Simulation summary

CeRhPbH2 (space group P63/mmc, hexagonal) by r2SCAN => total DOS at the Fermi energy calculated with SOC 0.61 per eV per atom
Rb (space group Fm-3m, cubic) by r2SCAN => imaginary part of the interband dielectric function at 3 eV 0.16, imaginary part of the interband dielectric function at 5 eV 0.05
LiCeI3 (space group P21/m) by r2SCAN+U => electron effective mass m* 3.60 m0
Pt2AlCrO8 (space group Immm) by r2SCAN => width of the hyperbolic frequency range 0.00 eV, average interband contribution to Im(ε) in the 800–2500 nm range 6.6
AgZnGa4 (space group P2/c, monoclinic) by r2SCAN => 4d-projected electron count per Ag site in the occupied bands 9.7, silver 4d band centre (filled states only, Fermi level at zero) -5.31 eV, 3d-projected electron count per Zn site in the occupied bands 9.9, zinc 3d band centre (filled states only, Fermi level at zero) -7.81 eV, 4s-projected electron count per Ga site in the occupied bands 1.2, gallium 4s band centre (filled states only, Fermi level at zero) -5.96 eV
La2Ni4AgAs3 (space group P-4m2, tetragonal) by r2SCAN => ρλ along the worst axis 55.5 ×10⁻¹⁶ Ω m²
PrVGe3 (space group P63/mmc) by r2SCAN (remark: 4f moments left out) => slope of ln(magnetic moment) vs. ln(volume) 2.22, incompressibility K 91.1 GPa
CoSO4 (space group I-4, tetragonal) by r2SCAN+U => 3d-projected electron count per Co site in the occupied bands 7.2, occupied Co 3d band centre relative to the VBM -2.45 eV, 3p-projected electron count per S site in the occupied bands 1.2, occupied S 3p band centre relative to the VBM -6.95 eV, 2p-projected electron count per O site in the occupied bands 4.9, occupied O 2p band centre relative to the VBM -3.70 eV
Y4Ga2O9 (space group P21/c) by r2SCAN => stiffness coefficient c44 64.2 GPa, stiffness coefficient c55 64.6 GPa, stiffness coefficient c66 67.3 GPa, stiffness coefficient c15 10.8 GPa, stiffness coefficient c25 -0.8 GPa, stiffness coefficient c35 7.4 GPa
Ni5(Se2O5)2(HSeO3)2Cl4 (space group C2/c, monoclinic) by r2SCAN+U => Nv at 300 K 2.6e+20 cm⁻³, valence-band separation Ev1 − Ev2 within the VBM spin channel 0.00 eV, magnitude of the VBM offset between spin channels 0.22 eV
titanite-type CaSi2O5 (space group C2/c) by r2SCAN + SOC => valence-band spin-splitting energy 0.00 meV, valence-band spin-splitting constant 0.00 eV Å, conduction-band spin splitting 0.00 meV, conduction band spin splitting parameter αc 0.00 eV Å
K2VCl6 (space group Pnnm, orthorhombic) by r2SCAN+U+rVV10 shifted to the HSE06 gap => long-wavelength refractive index 1.92, ion-clamped dielectric constant 3.68, optical constant n at 589 nm 2.04, birefringence in the long-wavelength limit 0.083, optical birefringence at 589 nm 0.123, lowest photon energy with direct absorption coefficient α_dir ≥ 1 μm⁻¹ 2.71 eV